DFT results

BiSn$_2$CoLa (space group P4/mmm, tetragonal) / r²SCAN+rVV10 / mean Bader basin volume (La): 22.4 Å³ / mean Bader basin volume (Co): 14.5 Å³ / mean Bader basin volume (Sn): 25.7 Å³ / mean Bader basin volume (Bi): 37.4 Å³
CaMgGe2S6 (space group C2/c) / r²SCAN / mean Bader basin volume (Ca): 13.3 Å³ / mean Bader basin volume (Mg): 6.2 Å³ / mean Bader basin volume (Ge): 13.2 Å³ / mean Bader basin volume (S): 30.2 Å³